First-principles data

## theta-Al2O3 (C2/m), vacancy of Al next to interstitial H, charge 0, spin 1, on the Al site with 4 O at a mean 1.77 Å, about C1 symmetry, nucleus: H with 1 O at 0.97 Å, part of the defect, 6.21 Å from the atom with the most spin
HSE06 hybrid DFT results
¹H isotropic hyperfine coupling constant: -0.06 MHz
¹H anisotropic hyperfine constant b (A∥ = a + 2b): 1.71 MHz
net unpaired spin inside the atomic Voronoi polyhedron: 0.001 electrons